Calculated properties

trigonal Ta₂C in P-3m1, Os diffusion via vacancies, on Ta's site, paired with a vacancy of Ta | DFT-r2SCAN (remark: this method missed its lab check) | activation energy of diffusion at a fixed vacancy concentration 2.94 eV
a shorted capacitor of tetragonal (P4mm) PbZr0.5Ti0.5O3 (001) between Au(001) electrodes, 17 cation planes thick, ending in PbO, ordered alloy, fcc Au strained to fit the film, abrupt single-domain model | LDA on r2SCAN+rVV10 geometries (remark: the same calculation in HSE06 missed its lab check) | electron barrier (interface that the polarization points away from) 1.88 eV | electron barrier (interface that the polarization points toward) 0.78 eV | hole barrier (interface that the polarization points away from) 0.48 eV | hole barrier (interface that the polarization points toward) 1.58 eV
interstitial O in amorphous In-Ga-Zn-O with an In:Ga:Zn atomic ratio of 2:3:1, at a site where it rests at charge 0 as a peroxide ion, with O bonded to Ga at 1.90 Å, In at 2.16 Å, and O bonded to Ga at 1.94 Å, Zn at 2.18 Å | DD-PBE0 (remark: a learned potential made the glass; not checked against measurements, and a related check on crystals missed; one site in one model; includes a lasting rearrangement of the glass) | transition level below conduction band (0/-2) 1.81 eV | transition level above valence band (0/-2) 1.80 eV
shorted thin-film capacitor of wurtzite-structured Al₀.₆₇Sc₀.₃₃N(0001) with Ti-terminated TiN(111) as top and bottom electrodes, 8 cation planes thick, ordered alloy with zigzag chains of the rarer cation, rock-salt TiN strained to fit the film, abrupt single-domain model, with W in place of the metal of the electrode's first plane at its top interface, polarized toward the top interface | HSE06 band edges on the r2SCAN+rVV10 line-up (remark: this method missed its lab check; the electrode is strained by up to 5.6%; an electrode reconstructed) | electron barrier (interface that the polarization points away from) 1.03 eV | electron barrier (interface that the polarization points toward) 1.79 eV | hole barrier (interface that the polarization points away from) 3.24 eV | hole barrier (interface that the polarization points toward) 2.48 eV
hydroxyl-covered hexagonal La₂O₃(0001) bearing 10.0 OH groups per square nanometer, surface O atom (bonded to H and 2 La, and to Al of the adsorbate; 0.2 Å above the adsorbate-free surface's top heavy atom) beside the adsorbed product of the step O-AlMeCl* + H2O → O-AlCl(OH)* + CH4 (earlier: AlMe2Cl monomer binds at O-H and loses Me as CH4), coverage 0.83 per nm² | r2SCAN+rVV10 (remark: one of several forms of this termination; the surface is metastable, as it has a lower form; the product may have lower forms) | bond length O-H 0.96 Å | shortest bond length O-La 2.61 Å | longest bond length O-La 2.75 Å | bond length O-Al (to the adsorbate) 1.80 Å
complex of WBr₄Cl with AlBrCl₂ formed when WBr₅ and AlCl₃ exchange ligands in the gas phase, doublet | ωB97M-V//ωB97X-D3(BJ) (remark: not checked against measurements; strong spin-orbit coupling is left out) | enthalpy at 298 K relative to the separated reactants -101.0 kJ/mol
amorphous In-Ga oxide (In:Ga = 1:5), O atom (bonded to 3 Ga; 3.25 Å from the defect) at an O vacancy holding one H (charge +1; as H on metal; the missing O was bonded to 3 Ga; nearest metals Ga at 1.7 Å, Ga at 2.1 Å, Ga at 2.2 Å, Ga at 3.4 Å and Ga at 3.6 Å) | DFT-r2SCAN (remark: not checked against measurements; a learned potential made the glass; the structure isn't a minimum in HSE06; without the cell's charged background, about 0.2 eV higher per unit of positive charge; with the core hole its sign may differ) | initial-state O 1s binding-energy shift (relative to its element's mean in the defect-free film) -0.23 eV | initial-state O 1s binding-energy shift (relative to the same atom without the defect) -0.07 eV
cubic TiC in Fm-3m, dissolved Ga, rich limits set by the pure elements or spontaneous vacancies, ignoring other compounds | optB86b-vdW on r2SCAN geometries (remark: not checked against measurements) | equilibrium activation energy of diffusion as an interstitial, from its most stable site (Ti-rich) 6.45 eV | equilibrium activation energy of diffusion as an interstitial, from its most stable site (C-rich) 5.59 eV
hydrolytic cleavage of the silicon–germanium bond of the SiGe model compound Si(GeH₃)(OH)₂-GeH₃ by H2O in an aqueous medium, 3 further explicit waters, in pure water, associative path | PBE0-D3(BJ)/SMD//B3LYP-D4 (remark: this method missed its lab check; ωB97M-V's barriers for Ge and SiGe are far above those from measured etch rates) | log10 of the Eyring rate per bond in s⁻¹ (25 °C, in pure water) 0.7
molybdenite (MoS₂) in P6₃/mmc, C substitutional on S neighboring a W substitutional on Mo, 2H polytype, at the measured lattice, charge -1, Cs symmetry, local vibrational mode: the highest of 3, mainly a stretch of W-C | DFT-HSE06 | harmonic wavenumber 626 cm-1
AlN, Ga substitutional on Al neighboring a N-site vacancy, charge 0, spin 1/2, about C1 symmetry, nucleus: Al with 3 N at 1.88 to 1.91 Å, 3.09 Å from the atom with the most spin | r2SCAN on HSE06 geometries (remark: the isotropic part lacks core polarization) | isotropic ²⁷Al hyperfine coupling a 117 MHz | axial ²⁷Al hyperfine coupling b (A∥ = a + 2b) 9.51 MHz
P63mc 4H-SiC with 6.25% V occupancy of the Si sublattice (3.0×10²¹ cm⁻³), periodic array of neutral dopants, site beside 4 C (quasi-cubic), at the undoped r2SCAN lattice, no spin-orbit coupling | HSE06 on r2SCAN geometries (remark: not checked against measurements; one dopant per cell can't show mixed charge states) | number of free carriers per dopant in the host's bands 0.00
isolated Zr adatom on clean Ta-terminated θ-TaN(0001) | transition-state theory on rev-vdW-DF2 (remark: the same calculation in r2SCAN+rVV10 missed its lab check on barriers) | rate per path of hopping in the easiest direction (25 °C) 9.7e+08 s⁻¹ | rate per path of hopping in the easiest direction (100 °C) 4.5e+09 s⁻¹ | rate per path of hopping in the easiest direction (250 °C) 2.6e+10 s⁻¹ | rate per path of hopping in the easiest direction (400 °C) 6.9e+10 s⁻¹
amorphous In-Ga-Zn oxide (In:Ga:Zn = 3:2:1), In atom (bonded to 6 O at 2.10 to 2.34 Å), defect-free, quenched sample 5 | LAK on r2SCAN geometries (remark: such values missed their lab check, which had only other elements; a learned potential made the glass) | quadrupole coupling C_Q of ¹¹⁵In 206 MHz
hydroxylated wurtzite ZnO(0001), with 5.6 bridging OH per nm², etch step *Zn + *OH + HF(g) + H2O(g) → *Zn-F + H2O(g) + H2O(g) (HF turning OH into H2O, with H2O as the proton's relay), 1.08 nm² cell | r2SCAN+rVV10 (remark: not checked against measurements; the polar slab has an unscreened field) | reaction energy (from the separated reactants to the separated products, at the best site found) -0.50 eV
Si vacancy with added H near the interface of SiO2 on 4H-SiC(11-20), 2.3 Å into the 4H-SiC from interface 1 | DFT-HSE06 (remark: one site in one model; the passivant doesn't stay bonded at the defect; the defect moves or rebonds away from this site; its rebonding leaves an atom further out short of a bond; its depth differs with its charge) | net spin moment (charge state +1) 0.00 μB | length of the H atom's shortest bond, to O (charge state +1) 0.970 Å | intrinsic atomic orbital (IAO) charge of the H atom (charge state +1) 0.39 e
the gas-phase oxidative addition IrCp + NH3 → IrH(NH2)Cp | ωB97M-V//ωB97X-D3(BJ) (remark: this method missed its lab check on transition metals' reaction enthalpies; strong spin-orbit coupling is left out) | reaction enthalpy at 298 K -289.9 kJ/mol | Gibbs energy of reaction at 100 °C and 1 bar -223.3 kJ/mol | Gibbs energy of reaction at 200 °C and 1 bar -205.5 kJ/mol | Gibbs energy of reaction at 300 °C and 1 bar -187.9 kJ/mol | Gibbs energy of reaction at 400 °C and 1 bar -170.5 kJ/mol
a rearranged form of amorphous Si3N4 with F and NH, after replacing 3.4 N per nm² by 3 F each, 1.16 nm² cell | r2SCAN+rVV10 (remark: a rebuilt layer, which a real surface needn't reach; one patch of a glass that a learned potential made) | lowest unoccupied level of the slab's upper half (relative to vacuum) -2.02 eV
H-passivated Si(111) slab, one H per top Si atom, with 1.7 HCl per square nanometre adsorbed on it, 1.15 nm² cell | r2SCAN+rVV10 (remark: a rebuilt layer, which a real surface needn't reach) | mean Bader charge before the modification (surface Si bonded to 1 H of the added atoms) -0.01 e | mean length of the intact back bonds to Si before the modification (surface Si bonded to 1 H of the added atoms) 2.348 Å | mean length of the intact back bonds to Si after the modification (surface Si bonded to 1 H of the added atoms) 2.325 Å
HCOOH* → CHOH* + O* on Ir(211) at an hfac precoverage of 1.6 nm⁻², 1.82 nm² cell, hfac: hexafluoroacetylacetonate | RPBE//rev-vdW-DF2 | activation barrier from the adsorbed reactant 1.02 eV | reverse activation barrier from the separately adsorbed products 1.22 eV
NiSi in Pnma, interstitial I, most stable site, I takes a site of Si and pushes that atom out, I next to 5 Ni and 3 Si, one Si atom moved from its own site to a site of Ni, host Ni displaced off the lattice sites | DFT-r2SCAN | shortest I-Ni distance 2.40 Å | shortest I-Si distance 2.80 Å | distance of I from the nearest ideal Si site (a vacated one) 0.09 Å
H⁺ release from aqueous [Sr(C₂H₇O₇P₂)(H₂O)₇]⁺ yielding dissolved [Sr(C₂H₆O₇P₂)(H₂O)₅] plus 2 H₂O, ligand, in any protonation state: 1-hydroxyethane-1,1-diphosphonate | PBE0-D3(BJ)/SMD//B3LYP-D4 with no outer waters and a literature proton hydration energy (remark: the same calculation in ωB97M-V/SMD missed its lab check; the method's mean absolute error on like measurements is 4.1 log units) | pKa at 25 °C -3.0
gaseous CoCp(C2Me2), name: (2-butyne)(cyclopentadienyl)cobalt | r2SCAN-D4//ωB97X-D3(BJ) (remark: the singlet is spin-contaminated, so the true gap may differ much; a ground state's spin is unsure) | electronic energy of the singlet relative to the triplet -0.04 eV
cubic ordered ZnSe₀.₂₅S₀.₇₅ in P-43m, Ce substitutional on Zn, an ordered alloy | r2SCAN with HSE06 band edges (remark: not checked against measurements) | zero phonon line (hole capture at charge 0) 2.80 eV | relaxation energy (hole capture at charge 0) 0.38 eV | mean phonon energy (hole capture at charge 0) 29 meV | lower bound on the Huang Rhys factor (hole capture at charge 0) 13.2 | classical barrier to nonradiative capture (hole capture at charge 0) 3.85 eV | emission width at 300 K (hole capture at charge 0) 0.35 eV
alpha-Al2O3 in R-3c, interstitial W, net spin 2 μB at charge +2 and 1 μB at charge +1 | HISS (remark: this method missed its lab check) | transition level above valence band (+2/+1) 6.24 eV | transition level below conduction band (+2/+1) 3.21 eV
inward diffusion of Cl at the Ru(0001) surface, 1.7 Cl atoms/nm², from its most stable site on the surface to that 2.15 to 4.3 Å deep | RPBE + harmonic transition-state theory on rescaled rev-vdW-DF2 geometries and vibrations (remark: not checked against measurements; rough, as the saddle is mainly a motion of other atoms; the saddle leads to a state with a displaced host atom) | log10 of the rate constant in s⁻¹ (200 °C) -83.4 | log10 of the rate constant in s⁻¹ (300 °C) -66.8 | log10 of the rate constant in s⁻¹ (400 °C) -55.1
borosilicate glass with an atomic ratio B:Si = 4:15 (modeled as Si₃₀B₈O₇₂), reaction Si-O + NH3 → Si-NH2 + H-O of one molecule with one Si-O bond, lowest found in a search over such bonds | r2SCAN+rVV10 (remark: this method missed its lab check on reaction energies; the glass is a bond-switching model) | reaction energy (from the free gas and the empty glass, negative if favourable) -0.35 eV
amorphous ternary oxide containing gallium and zinc in a mole ratio of 1 to 1, O atom (bonded to 3 Ga; 2.67 Å from the defect) at an O vacancy holding two H (charge 0; as two H on metals; the missing O was bonded to 2 Ga and 1 Zn; nearest metals Ga at 1.8 Å, Ga at 2.1 Å, Zn at 2.1 Å, Ga at 3.5 Å and Zn at 3.7 Å) | HSE06 on r2SCAN geometries (remark: such values missed their lab check; a learned potential made the glass) | quadrupole coupling C_Q of ¹⁷O 4.83 MHz
NH adsorbed on a (211) rhodium surface already carrying 9.4 NH per square nanometer, 1.07 nm² cell | rev-vdW-DF2 | shortest bond from adsorbate N to surface Rh 1.94 Å | N-H bond length within the adsorbate 1.04 Å
one Ti atom on free-standing monolayer 1T-PtS2 with two S vacancies, one in each face and as close as they can be | HSE06+rVV10 on r2SCAN+rVV10 geometries (remark: not checked against measurements; may not be converged; the empty opening is metastable; a lower state that displaces an atom of the sheet isn't counted) | barrier to pass through the sheet from its deepest site 0.45 eV
reaction Mo(CH2CHCH2)Cp(CO)2* → MoCp(CO)2* + CH2CHCH2* on Mo(321) precovered with 6.6 CO per nm², 1.67 nm² cell | harmonic transition-state theory on rev-vdW-DF2 (remark: this method missed its lab check on clean surfaces' barriers; the barrier may be far too high, as the path may not begin at the reactant's lowest pose; any barrier to entering the layer is left out; the saddle is mainly another motion than the bond's breaking; may be too fast, as any rise to the separated fragments isn't counted) | log10 of the reaction probability per collision from the gas (300 °C, if the layer doesn't block it) 0.0
monoclinic ZrO₂ in P2₁/c, Ir substitutional on Zr, charge +3, spin 2, about C1 symmetry, nucleus: O with 1 Ir at 1.98 Å and 3 Zr at 2.21 to 2.46 Å, 1.98 Å from the atom with the most spin | DFT-HSE06 | principal ¹⁷O hyperfine value (smallest in size) 1.88 MHz | principal ¹⁷O hyperfine value (middle in size) -3.40 MHz | principal ¹⁷O hyperfine value (largest in size) -9.50 MHz | core-polarization part of the isotropic ¹⁷O hyperfine coupling 4.44 MHz